Computed values

compound & case & functional & remark & result \\
\hline
CH$_{3}$CH$_{2}$I(ads) → C$_{2}$H$_{5}$(ads) + I(ads) on Me-amd-precovered (3.1 nm⁻²) Ru(0001) & 1.59 nm² cell, Me-amd: N,N'-dimethylacetamidinate & r2SCAN+rVV10//rev-vdW-DF2 & the same calculation in rev-vdW-DF2 missed its lab check on clean surfaces' barriers & reaction barrier measured from the adsorbed reactant 0.30 eV; reverse activation energy relative to the separately adsorbed products 1.69 eV \\
elementary step RhCl(CO)$_{2}$* + * → Rh(CO)$_{2}$* + Cl* on Rh(100) & - & r2SCAN+rVV10//rev-vdW-DF2 & the same calculation in rev-vdW-DF2 missed its lab check; it probably has a faster way to split & reaction barrier measured from the adsorbed reactant 0.06 eV; transition-state level on the energy profile, with the gas-phase reactant as zero -4.50 eV \\